Computed values

- amorphous Al2O3 with 7.2 OH groups/nm², surface O atom (bonded to H and 2 Al; 2.4 Å below the surface's top heavy atom; one of 3 alike): PBEsol ΔSCF on r2SCAN+rVV10 geometries (remark: one small patch, and a learned potential made the glass; the surface is metastable, as it has a lower form) O 1s ionization potential (IP, relative to vacuum, aligned to one experimental line) 537.48 eV, O 1s core-level shift with respect to the substrate line 1.44 eV
- α-cristobalite SiO2 (101) with silanol number αOH = 4.9 nm⁻² (single silanols), surface O atom (bonded to H and Si, and to Ga of the adsorbate; donating an H bond to O; 0.1 Å below the adsorbate-free surface's top heavy atom) beside the adsorbed product of the step O-GaEt2* + H2O → O-GaEt(OH)* + C2H6 (earlier: GaEt3 binds at O-H and loses Et as C2H6), θ = 0.61 nm⁻²: HSE06 ΔSCF on r2SCAN+rVV10 geometries (remark: its lab check passed, but had no case like this; the product may have lower forms) binding energy Eb of the oxygen 1s level with respect to the vacuum level of the surface without adsorbates (calibrated to one measured line) 539.50 eV, O 1s core-level shift with respect to the substrate line 1.55 eV
- HfO2(-111) (monoclinic, hydroxylated, 2.3 terminal OH nm⁻² + 2.3 bridging OH nm⁻²), surface O atom (bonded to 3 Hf, and to Hf of the adsorbate; 1.3 Å below the adsorbate-free surface's top heavy atom) beside the adsorbed product of the step O-Hf(NEtMe)3* → O-Hf(NEtMe)(NMeCHMe)* + HNEtMe (earlier: Hf(NEtMe)4 binds at O-H and loses NEtMe as HNEtMe), θ = 0.76 nm⁻²: r2SCAN ΔSCF on r2SCAN+rVV10 geometries (remark: its lab check passed, but had no case like this; the product may have lower forms) binding energy Eb of the oxygen 1s level with respect to the vacuum level of the surface without adsorbates (calibrated to one measured line) 535.46 eV, O 1s core-level shift with respect to the substrate line 0.25 eV, initial-state component of the O 1s binding energy shift with respect to the substrate line 0.24 eV, screening component of the substrate-referenced oxygen 1s binding-energy shift 0.01 eV
- gaseous pivalic acid (tBuCOOH), O atom (bonded to H and C), isolated molecule: PBEsol ΔSCF on r2SCAN+rVV10 geometries O 1s ionization potential (IP, relative to vacuum, aligned to one experimental line) 539.83 eV, O 1s BE shift from O with 2 bonded H neighbors in H2O vapor -0.07 eV
- Ru(0001), with a quarter layer of O in hcp hollows (2×2), surface O atom (bonded to 3 Ru, and to B of the adsorbate; 0.1 Å above the adsorbate-free surface's top heavy atom) beside intact adsorbed BMe3, coverage 0.99 per nm²: PBEsol ΔSCF on r2SCAN+rVV10 geometries (remark: its lab check passed, but had no case like this) O 1s XPS peak position on a Fermi-referenced binding-energy scale calibrated with one measured line 530.95 eV